Compound & System & Theory & Remark & Result \\
\hline
molecular O2 at an interstitial site in a-In-Ga-O (In:Ga atomic ratio 3:1) & at a site beside a void where it rests at charge 0 as a triplet O2 molecule, O–In bonds of 2.36 Å and 2.50 Å, Fermi level at the conduction band minimum, against O2 gas & r²SCAN & a learned potential made the glass; not checked against measurements, and a related check on crystals missed; without dispersion; one site in one model; includes a lasting rearrangement of the glass & formation energy (charge -1) 0.23 eV; formation energy (charge -2) 0.00 eV \\
NH(ads) on Rh(100) & 1.16 nm² of surface per periodic cell & RPBE//rev-vdW-DF2 & lies above a mixture of thinner and denser layers in rev-vdW-DF2 & mean formation energy per adsorbate (8.6 per nm², against NH3(g) and H2(g)) 0.55 eV \\